DFT results

| formula | space group | system | functional | mean density of states in a window of roughly ±0.2 eV centred on E_F [states/eV per atom] |
|---|---|---|---|---|
| Ni4PtSi3 | R3 | cell parameters taken from Ni4GeSi3 | r2SCAN | 0.440 |